{"formula": "Zn/Hf co-doped zinc-blende Al₀.₇₅Sc₀.₂₅N (2.08% Zn and 2.08% Hf, as fractions of cation sites)", "case": "zero stress, one Al₃₄Sc₁₂HfZnN₄₈ special quasirandom structure (SQS)", "xc": "HSE06 on r²SCAN+rVV10 geometries", "remark": "this method missed its lab check", "calculated bandgap energy (counting any defect levels) [eV]": 3.5}
{"formula": "monoclinic (P21/c) Hf0.5Zr0.5O2 with Sr on 6.25% of the cation sites and compensating vacancies on 3.12% of the O sites", "case": "clamped to the polar phase's (111) plane at 0% biaxial strain, in its own lowest orientation, one quasi-random Hf15Zr15Sr2O62 cell", "xc": "r²SCAN+rVV10", "remark": "not checked against measurements; the monoclinic phase is strongly distorted", "relative energy (polar Pca2_1 film = 0) [meV per formula unit]": 62.9}
{"formula": "H-covered AlN(0001̄)", "case": "reaction Zn(C2H5)2(g) + H* → ZnC2H5* + C2H6(g) (exchange with a surface group; the molecule's C atom bonds to the surface group's H atom, and the rest of the molecule stays on the surface) at a surface N atom, θ(H) = 3/4 of atop sites, 1.00 nm² surface cell", "xc": "HSE06-D3(BJ)//r²SCAN+rVV10", "remark": "its k-points omit Γ, so the gap may be too wide", "lowest unoccupied energy level of the product slab with respect to vacuum, without any gaseous by-product [eV]": -1.01}
{"formula": "Ti₂CN", "sg": "I4₁/amd", "case": "Oᵢ diffusion, ground state O on a N site with the N kicked out, highest saddle point for 3D migration, O coordinated by 2 C, 4 Ti and 1 N", "xc": "r2SCAN", "minimum O-C distance [Å]": 1.71, "minimum O-Ti distance [Å]": 1.91, "minimum O-N distance [Å]": 2.22, "distance from O to the nearest ideal C lattice site [Å]": 1.53, "oxygen hopping distance [Å]": 0.78}
{"formula": "Ta in place of one N atom 2.4 Å below the N-terminated ε-TaN(10-11) surface", "case": "Ta relaxes off the site", "xc": "BEEF-vdW on rescaled rev-vdW-DF2 geometries", "remark": "the same calculation in rev-vdW-DF2 missed its lab check on pure metals; metastable, as a structure with a displaced host atom lies over 1 eV lower", "energy to substitute Ta for N, with Ta from Ta(s) and N released as gaseous NH₃ minus 3/2 H₂ [eV]": 7.69}
{"formula": "SiO2", "sg": "P41212", "case": "α-cristobalite structure", "xc": "RPBE", "a [Å]": 5.134, "c [Å]": 7.180}
{"formula": "V_O near the interfaces of SiO₂ on polar-terminated GaN", "case": "3.0 Å into the amorphous SiO2 from interface 1, the Ga face, (0001), of GaN against SiO2, total charge 0, reaction: Si-Si + H2O → Si-OH + H-Si", "xc": "HSE06 + transition-state theory with a kT/h prefactor", "remark": "one path at one site in one model; may include a change elsewhere in the stack; not checked against measurements", "log10 of the forward rate constant (s⁻¹) from the ZPE-corrected barrier at 125 °C": 1.0, "log10 of the forward rate constant (s⁻¹) from the ZPE-corrected barrier at 400 °C": 6.1, "base-10 logarithm of the reverse rate constant (s⁻¹) including zero-point energy at 125 °C": -8.5, "base-10 logarithm of the reverse rate constant (s⁻¹) including zero-point energy at 400 °C": 0.5}
{"formula": "β-Ga₂O₃", "sg": "C2/m", "case": "pair made of a Si-on-Ga substitution and a Fe-on-Ga substitution, lowest formation energy configuration for each q", "xc": "r2SCAN", "remark": "not checked against measurements", "V_rel (q = 0) [Å^3]": 0.1}
{"formula": "amorphous phase of In-Ga-Zn-O with 5:1:3 cation stoichiometry", "case": "In atom (bonded to 5 O; to 6 O without the defect; 2.34 Å from the defect) at an O vacancy (charge 0; the missing O was bonded to 2 In and 2 Zn; nearest metals Zn at 1.6 Å, Zn at 1.7 Å, In at 2.0 Å, In at 2.3 Å and Ga at 3.3 Å)", "xc": "HSE06 on r²SCAN geometries", "remark": "such values missed their lab check, which had only other elements; a learned potential made the glass; the structure isn't a minimum in HSE06", "¹¹⁵In quadrupolar coupling constant C_Q [MHz]": -170}
{"formula": "rutile GeO2", "sg": "P42/mnm", "case": "Sb on Ge's site next to a vacancy of Ge, charge -2, spin 1/2, about C1 symmetry, nucleus: Ge with 6 O at 1.74 to 1.96 Å, 1.91 Å from the atom with the most spin", "xc": "r²SCAN on HSE06 geometries", "remark": "the isotropic part lacks core polarization", "isotropic hyperfine coupling A_iso of the ⁷³Ge nucleus [MHz]": 11.6, "anisotropic ⁷³Ge hyperfine coupling constant b (A∥ = a + 2b) [MHz]": 0.28}
{"formula": "the gas-phase dissociative electron attachment e⁻ + Cr(CO)4(CNMe) → Cr(CO)4 + CNMe⁻ (as loosely held pieces)", "case": "CNMe: methyl isocyanide", "xc": "PBE0-D3(BJ)//ωB97X-D3(BJ)", "remark": "not checked against measurements", "thermochemical threshold at 0 K [eV]": 2.28}
{"formula": "reaction Ru(PhEt)(chd)* → Ru(cyclo[CH2CHCHCHCHCH])(PhEt)* + H* on Ru(10-15) precovered with 5.9 CO per nm²", "case": "1.69 nm² cell, PhEt: ethylbenzene, chd: 1,3-cyclohexadiene", "xc": "RPBE//rev-vdW-DF2", "transition-state energy referenced to the vapor-phase reactant [eV]": 1.21, "transition-state destabilisation relative to the clean surface, both energies referenced to the gas (positive = less stable) [eV]": 3.20}
{"formula": "Ge(100)-(2×1), with one OH and one H on each dimer, and every OH on the same side of the row", "case": "N atom (in F2N; bonded to 2 F, and to Ge of the surface) of reacted NF3 (split into F2N (on Ge) and F (on Ge)), coverage 0.78 per nm²", "xc": "HSE06 ΔSCF on r²SCAN+rVV10 geometries", "remark": "not checked against measurements; other products may be lower; less sure, as electrons probably drifted into a level that the hole pulls down", "N 1s core-level shift with respect to N bound to 3 F atoms in gaseous NF₃ [eV]": -7.32}
{"formula": "pristine monoclinic HfO₂(1̄11)", "case": "F atom (bonded to C; F-C 1.36 Å; one of 4 alike) of intact adsorbed hexafluorobutadiene, at a coverage of 0.76/nm²", "xc": "r²SCAN+rVV10", "remark": "at best metastable, as a reacted form is lower", "perpendicular height above the outermost heavy atom of the adsorbate-free substrate [Å]": 2.0}
{"formula": "amorphous Ga-Zn oxide (Ga:Zn = 1:2)", "case": "O atom (bonded to 1 Ga and 3 Zn; 3.19 Å from the defect) at an O vacancy holding one H (charge +1; as H on metal; the missing O was bonded to 4 Zn; nearest metals Zn at 1.7 Å, Zn at 2.0 Å, Zn at 2.2 Å, Zn at 2.7 Å and Zn at 3.2 Å)", "xc": "LAK on r²SCAN geometries", "remark": "such values missed their lab check; a learned potential made the glass", "¹⁷O quadrupole coupling constant (C_Q) [MHz]": 3.08}
{"formula": "a-InGaO (In:Ga = 1:5)", "case": "O atom (bonded to 3 Ga; 2.64 Å from the defect) at interstitial H (charge +1; as a hydroxyl; nearest metals Ga at 2.5 Å, Ga at 2.6 Å, In at 2.7 Å, Ga at 3.2 Å and Ga at 3.4 Å)", "xc": "r2SCAN", "remark": "such values missed their lab check; a learned potential made the glass; includes a lasting rearrangement of the glass", "¹⁷O quadrupole coupling constant (C_Q) [MHz]": 6.98, "EFG asymmetry parameter η": 0.16}